| crystal | symmetry | system | method | shortest S-Ru distance [Å] | distance of S from the nearest ideal Ru site (a vacated one) [Å] |
|---|---|---|---|---|---|
| Ru | P63/mmc | S trapped at a vacancy, S next to 9 Ru | r2SCAN | 2.35 | 0.49 |